- GaIr2Ti [I4/mmm], -2% axial strain in the [001] direction: DFT-r2SCAN DOS within ~0.2 eV of E_F 0.235 states/eV per atom, ⟨v_F⟩ 7.377 10⁵ m/s, E_strained − E_unstrained 4.568 meV/atom, uniaxial stress σ (positive in tension) -5.259 GPa